TlAsS2 (P2_1/c) was studied in HSE06+D3, where its lattice constant a equals 6.037 Å, its lattice constant b equals 11.168 Å, its lattice constant c equals 12.114 Å and its cell angle β equals 104.44 degrees.
rock-salt silver chloride was studied in rev-vdW-DF2, where its energy of formation equals -0.54 eV/atom. Experimentally, it has a formation enthalpy of -127 kJ/mol (cubic, 298 K).